Within r2SCAN, an In atom (bonded to 5 O; 3.80 Å from the defect) at an O vacancy holding one H (charge +1; as H on metal; the missing O was bonded to 1 In, 2 Ga and 1 Zn; nearest metals Ga at 1.9 Å, Ga at 2.2 Å, In at 2.3 Å, Zn at 2.5 Å and Ga at 3.0 Å) in amorphous InGaZnO4 of low density (4.75 g/cm³) (remark: such values missed their lab check, which had only other elements; a learned potential made the glass) is found to have a quadrupole coupling C_Q of ¹¹⁵In of -221 MHz and a field-gradient asymmetry η of 0.25.
WCl5/Si(100)-p(2×2), clean surface with buckled dimers (undissociated, 0.85 molecules/nm²) was studied in r²SCAN+rVV10 (remark: this method missed its lab check; at best metastable, as a reacted form is lower in r2SCAN+rVV10), where its adsorption energy (negative if bound) equals -3.17 eV.
The reaction NH2* → NH* + H* (ligand's decomposition on a metal; following NH3 → NH2* + H) on Mo(110) clean surface (cell cross-section 1.12 nm² parallel to the surface) was studied in r²SCAN+rVV10, where its Bader charge of the reacting N atom at the transition state equals -1.31 e and its Bader charge of the reacting H atom at the transition state equals 0.04 e.
(3-aminopropyl)triethoxysilane adsorbed on amorphous SiO2 with 4.1 OH per nm² (1.45 nm² cell) was studied in transition-state theory on rev-vdW-DF2//r²SCAN+rVV10 (remark: not checked against measurements; one patch of a glass that a learned potential made; the slab has a lower form), where its Arrhenius activation energy of molecular desorption (250 °C) equals 1.57 eV, its log10 of the rate constant of molecular desorption in s⁻¹ (150 °C) equals 2.9, its log10 of the rate constant of molecular desorption in s⁻¹ (250 °C) equals 6.5, its log10 of the rate constant of molecular desorption in s⁻¹ (350 °C) equals 8.9 and its log10 of the rate constant of molecular desorption in s⁻¹ (450 °C) equals 10.6.
N-decorated O vacancy near the interface of amorphous SiO2 on amorphous InGaZnO4 (3.3 Å from interface 1 on the amorphous InGaZnO4 side) was studied in HSE06 (remark: one site in one model; the glass itself may hold the carrier; includes a wider rearrangement of the stack; its depth differs with its charge; this method missed its lab check), where its transition level above valence band of amorphous InGaZnO4 (+1/-1) equals 2.14 eV.
Within r²SCAN + T-matrix and Boltzmann transport, silicon vacancies in zincblende Ge0.5Si0.5 (ordered structure, +2 charge state, defect concentration 1×10²⁰ cm⁻³, 300 K, RTA, electron-phonon scattering neglected) (remark: this method missed its lab check on dopants that give free carriers; the change in the bonds probably reaches beyond the atoms calculated; the real, disordered material conducts heat much less well; a lower structure may have been missed; this charge state may not be the stable one; rough, as an atom is too loosely held to be harmonic; sensitive to a small gap between the defect's levels) is found to have a phonon frequency (below which 50% of the heat is carried) of 2.0 THz and a phonon mean free path (below which 50% of the heat is carried) of 53 nm.
GaMe3 adsorbed on bare C54-TiSi2(001) (undissociated, 0.64 molecules/nm²) was studied in r²SCAN+rVV10 (remark: the thin slab distorts; the surface is metastable, as it has a lower form; at best metastable, as a reacted form is lower in r2SCAN+rVV10), where its shortest bond from adsorbate Ga to surface Ti equals 3.10 Å, its shortest bond from adsorbate C to surface Ti equals 2.61 Å, its shortest bond from adsorbate Ga to surface Si equals 2.46 Å, its shortest bond from adsorbate H to surface Ti equals 2.11 Å, its largest change in Ga-C bond length on adsorption equals 0.089 Å and its largest change in C-H bond length on adsorption equals 0.023 Å.
Within a mean-field microkinetic model on rev-vdW-DF2 (worse than guessing on published processes), the Ir(C2H4)2(acac)/SiH(CH3)3 thermal ALD process for Ir on Ir(111) (doses: 10 Pa for 2 s then 100 Pa for 10 s, with 5 s purges, acac: acetylacetonate) (remark: this model missed its lab check; the model has no sink for the precursor's carbon, so any that stays limits growth; no growth of Ir, with solid C favoured; that may be false, as this functional puts deposition too far uphill) is found to have a net Ir growth per cycle (200 °C) of 0.00 atoms/nm².
H2S on the wurtzite ZnO(10-10) facet, hydroxylated with 3.0 terminal and 3.0 bridging OH per nm² and carrying 3.0 H2O per nm² (undissociated, 0.75 molecules/nm²) was studied in RPBE-D3//r²SCAN+rVV10 (remark: not checked against measurements; at best metastable, as a reacted form is lower in r2SCAN+rVV10), where its adsorption energy (negative if bound) equals -0.41 eV.
Sr-doped 180° (100) domain wall (Sr on the Hf site) in the polar orthorhombic Pca2_1 phase of HfO2 (tetragonal mode preserved across the wall, polar layers in registry, charge state -2, defect at (0, 0, 0) in the nonpolar parent cell, one defect per 51 Å² of wall) was studied in r²SCAN on r²SCAN+rVV10 geometries (remark: not checked against measurements; the fixed cell favours places midway through a step; uncorrected for its images' field, which can attract the wall), where its binding energy to the wall (positive if they attract) equals 0.183 eV.
Within r²SCAN + Landauer transport, interstitial F at the Σ3 (111)[1-10] symmetric tilt grain boundary in CsCl-type RuAl (6.49 solute atoms per nm²) (remark: this method missed its lab check on pure metals' clean boundaries; the functionals differ widely on the added resistance; may not be converged) is found to have a specific resistance added to the clean boundary's of 0.15 fΩ m², a specific resistance of 1.65 fΩ m², a mean electron reflection probability of 69.7 % and a Landauer conductance per area of 0.4211 ×10¹⁵ S/m².
The vacancy-germanium pair (VO–GeAl) in corundum (alumina) (charge 0, spin 1/2, about C1 symmetry, nucleus: O with 4 Al at 1.86 to 1.99 Å, 3.82 Å from the atom with the most spin) was studied in r²SCAN on HSE06 geometries, where its quadrupole coupling eQVzz/h of ¹⁷O equals 2.32 MHz and its net spin on the atom (in its Voronoi cell) equals 0.036 electrons.